{"formula": "BaMnGa2Ge", "sg": "P4/mmm", "case": "(100) in-plane biaxial strain of -1.2%", "xc": "revTPSS", "density of states N(E) averaged over approximately E_F ± 0.2 eV [states/eV per atom]": 0.398}